{"formula": "rhombohedral Ge3Si3N8", "sg": "No. 146", "case": "-1.5% uniaxial strain along [0001]", "xc": "PBEsol", "conduction-band effective mass [mₑ]": 0.38}
{"formula": "CdZnS2", "sg": "P3m1", "case": "+1% biaxial strain in the (0001) plane", "xc": "mBJ", "conduction-band effective mass [mₑ]": 0.27}
{"formula": "monoclinic TiWO5", "sg": "No. 6", "case": "+1% biaxial strain in the (001) plane", "xc": "r2SCAN", "remark": "doubtful", "conduction-band effective mass [mₑ]": 0.77}
{"formula": "trigonal InAl3N4", "sg": "No. 156", "xc": "r2SCAN", "conduction-band effective mass [mₑ]": 0.30}